| formula | system | method | remark | result |
|---|---|---|---|---|
| the reactant complex of the gas-phase reaction C6H5NH2 + SiF(OSiH3)3 → HF + Si(OSiH3)3(NHC6H5) | singlet; second reactant: a molecular model of a fluoride; surface modeled: silica | ωB97X-D3(BJ) | - | H-N internuclear distance for the bond broken in going from reactants to products 1.01 Å; H-N MBO (bond broken on reaction) 0.96; Si-F internuclear distance for the bond broken in going from reactants to products 1.59 Å; Si-F MBO (bond broken on reaction) 1.14; d(H–F) for the bond formed by the reaction 2.39 Å; Mayer bond order of the H–F bond formed in the reaction 0.00 |
| the gas-phase dissociative electron attachment e⁻ + Co(SiCl3)(CO) → Co(CO)⁻ + SiCl3 | - | PBE0-D3(BJ)//ωB97X-D3(BJ) | not checked against measurements | E_th (thermochemical, 0 K) 2.20 eV |
| Ag single atom on pristine GaSe monolayer, free-standing | at the transition state for passing through | r2SCAN+rVV10 | - | sheet distortion energy (E_dist) 2.42 eV |
| gas-phase reaction AlH2(OiPr) → AlH2 + OiPr | - | a collision-limit estimate on ωB97M-V//PBE0-D3(BJ) | not checked against measurements | log10 of the upper-bound first-order rate constant (s⁻¹) in the high-pressure limit at 200 °C -35.8; log10 of the upper-bound first-order rate constant (s⁻¹) in the high-pressure limit at 300 °C -26.4; log10 of the upper-bound first-order rate constant (s⁻¹) in the high-pressure limit at 400 °C -19.7 |
| biaxially strained (−3.0%) clean Si(001)-(2×1) | reaction SiH3CH3(g) → SiH2CH3* + H* (dissociative adsorption) at the two atoms of one dimer (bare Si and bare Si), 2.22 nm² cell | r2SCAN+rVV10 | not checked against measurements | E_ads of the unreacted molecule (negative = bound) -0.58 eV; reaction energy relative to the separated reactants -2.29 eV |
| isolated neutral Be–Hg diatomic system | lowest electronic state found, relative to the separate atoms | scalar-relativistic Hartree-Fock | not checked against measurements | interatomic potential energy U(r) at r = 1.6 Å 5.324 eV; interatomic potential energy U(r) at r = 1.8 Å 2.865 eV; interatomic potential energy U(r) at r = 2 Å 1.465 eV; interatomic potential energy U(r) at r = 2.2 Å 0.793 eV; interatomic potential energy U(r) at r = 2.4 Å 0.485 eV; interatomic potential energy U(r) at r = 2.6 Å 0.338 eV |
| gas-phase protolysis Ir(acac)(cod) + HI → Ir(cod)I + Hacac | Hacac: acetylacetone (enol), acac: acetylacetonate, cod: 1,5-cyclooctadiene | ωB97M-V//ωB97X-D3(BJ) | - | Eckart tunnelling factor κ at 100 °C for the highest TS 1; Eckart tunnelling factor κ at 200 °C for the highest TS 1; Eckart tunnelling factor κ at 300 °C for the highest TS 1; Eckart tunnelling factor κ at 400 °C for the highest TS 1 |
| reaction Ru(EtCp)2* → Ru(EtCp)* + (EtCp)* on Ru(0001) precovered with 7.5 O per nm² | 1.59 nm² cell | r2SCAN+rVV10//rev-vdW-DF2 | the same calculation in rev-vdW-DF2 missed its lab check on clean surfaces' barriers; DFT didn't follow the whole path | activation energy (E_a) relative to the adsorbed reactant state 1.83 eV; transition-state energy referenced to the vapour-phase reactant 0.20 eV |
| non-crystalline InGaZnO4 formed by cooling at 3 kelvin per picosecond | In atom (bonded to 5 O; 2.97 Å from the defect) at interstitial H (charge +1; as a hydroxyl; nearest metals Zn at 2.4 Å, Zn at 2.5 Å, In at 2.6 Å, Ga at 2.9 Å and In at 3.0 Å) | HSE06 on r2SCAN geometries | such values missed their lab check, which had only other elements; a learned potential made the glass; includes a lasting rearrangement of the glass | ¹¹⁵In NQCC (C_Q) 210 MHz |
| isolated neutral He–Ga diatomic system | lowest electronic state found, the interaction energy over the bare nuclei's repulsion | scalar-relativistic r2SCAN | not checked against measurements | Coulomb screening factor for atoms 0.07 Å apart 0.596; Coulomb screening factor for atoms 0.1 Å apart 0.500; Coulomb screening factor for atoms 0.125 Å apart 0.437; Coulomb screening factor for atoms 0.15 Å apart 0.383; Coulomb screening factor for atoms 0.2 Å apart 0.294; Coulomb screening factor for atoms 0.25 Å apart 0.226 |
| Ca-substituted rutile TiO2 (8-f.u. supercell, 1 Ca_Ti, 1 oxygen vacancy) | lowest arrangement found, stress-free, space group Cm, the ideal rutile cell's axes a ≤ b, single domain at 0 K and fixed strain | LDA | the same calculation in r2SCAN+rVV10 missed its lab check; undoped rutile TiO2 comes out much too soft | orientationally averaged static dielectric constant 34.5; static dielectric constant along a 34.7; static κ along the b axis 34.7; c-axis static κ 34.3 |
| the gas-phase dissociation InH2Cl → InH2 + Cl | - | CCSD(T)//ωB97X-D3(BJ) | not checked against measurements | bond cleavage energy at 0 K 4.19 eV |
| the gas-phase reaction SeH(OiPr) → Se + iPrOH | - | CCSD(T)//PBE0-D3(BJ) | not checked against measurements; the products need a change of spin | enthalpy of activation at 298 K (one step) 158.7 kJ mol⁻¹ |
| SiCO glass without hydrogen (carbon content 9 at.%, represented by Si42C10O64) | reaction Si-O + H2 → Si-H + H-O of one molecule with one Si-O bond, at one 1.63 Å bond picked as typical, with the attacked Si bonded to 4 O, and the leaving O to 2 Si at an angle of 134° to the bond | rev-vdW-DF2 on r2SCAN+rVV10 geometries | barely checked against measurements; the glass is a bond-switching model; probably about 0.2 eV too low, to judge by coupled cluster on molecules | transition state energy E_TS (referenced to the free gas and pristine glass) 2.56 eV; reaction barrier measured from the molecule's most stable state beside the bond 2.44 eV |
| elementary step WOF4* + SiI3* → WOF3* + SiFI3* on Si-terminated tetragonal WSi2(112) | - | r2SCAN+rVV10//rev-vdW-DF2 | the same calculation in rev-vdW-DF2 missed its lab check; further bonds break past the saddle | transition-state energy relative to the separately adsorbed reactants 0.45 eV |
| a Si dangling bond (backed by two Ge and one Si) with added F near the interface of HfO2/SiO2 on Si0.75Ge0.25(001) strained to Si | 0.6 Å into the Si0.75Ge0.25 from interface 4, the lower (001) face of Si0.75Ge0.25 against SiO2 | r2SCAN | one site in one model; the site was built around H, so may be tight; a lower structure may be missing; not checked against measurements | binding energy (positive if bound) relative to interstitial F 6.5 Å into the Si0.75Ge0.25 (Fermi level at the VBM of Si0.75Ge0.25) 2.46 eV; binding energy (positive if bound) relative to interstitial F 6.5 Å into the Si0.75Ge0.25 (Fermi level at mid-gap of Si0.75Ge0.25) 2.74 eV; binding energy (positive if bound) relative to interstitial F 6.5 Å into the Si0.75Ge0.25 (Fermi level at the CBM of Si0.75Ge0.25) 2.39 eV |